formula, system, functional, remark, C_Q(¹⁷O) [MHz], electric field gradient asymmetry parameter
non-crystalline InGaZnO₄, "O atom (bonded to 1 In, 1 Ga and 1 Zn; to 1 In, 1 Ga and 2 Zn without the defect; 1.74 Å from the defect) at an O vacancy (charge +2; the missing O was bonded to 2 Ga and 1 Zn; nearest metals Zn at 1.8 Å, Ga at 2.2 Å, Ga at 2.3 Å, Zn at 2.9 Å and Zn at 3.4 Å)", r2SCAN, such values missed their lab check; a learned potential made the glass, 4.69, 0.07